| crystal | symmetry | case | theory | remark | result |
|---|---|---|---|---|---|
| Cu2Al3 | P-3m1 | free-standing (10-10) slab, 0.43 nm thick,, 4-layer slab, Al-terminated on both sides | PBEsol on rescaled r2SCAN geometries | - | density of states at the Fermi level 0.390 states/(eV atom) |
| zinc-blende GaAs | F-43m | Sn on Ga's site next to a vacancy of Ga, net spin 1 μB at charge -1 and 0 μB at charge -2 | HSE06 | - | transition level above valence band (-1/-2) 0.50 eV; transition level below conduction band (-1/-2) 0.85 eV |
| one Pt atom adsorbed on a freestanding 1H-MoS2 monolayer bearing one upper-surface V_S, at 4% biaxial tension | - | relaxed adsorption geometry, approach from above | r2SCAN+rVV10 | this method missed its lab check | height above the sheet's mid-plane 1.68 Å |
| antipolar orthorhombic (Pbca) HfO2 with La on 12.5% of the cation sites and compensating vacancies on 3.12% of the O sites | - | clamped to the polar phase's (001) plane at -2% biaxial strain, in its own lowest orientation, one quasi-random Hf28La4O62 cell | r²SCAN | not checked against measurements; the polar phase is strongly distorted | energy relative to the polar Pca21 film -29.5 meV per formula unit |